Computed values

Calculations on barium tantalum oxynitride (Pmc21, #26) with the Wannier-Mott model (on r2SCAN's masses and permittivity) yield a Wannier-Mott exciton binding energy of 0.153 eV and a Wannier-Mott exciton radius of 7.8 Å.
With the Wannier-Mott model (on r2SCAN's masses and permittivity), we obtain for GaOF (Pnma) a Wannier-Mott exciton binding energy of 0.494 eV and a Wannier-Mott exciton radius of 5.1 Å.
Calculations on Cs6O2Te (P-31m, #162) with the Wannier-Mott model (on r2SCAN's masses and permittivity) yield a Wannier-Mott exciton binding energy of 0.350 eV and a Wannier-Mott exciton radius of 5.6 Å.
Calculations on Rb2ZnGeSe4 (I-4, #82) with the Wannier-Mott model (on r2SCAN's masses and permittivity) yield a Wannier-Mott exciton binding energy of 0.130 eV and a Wannier-Mott exciton radius of 10.8 Å.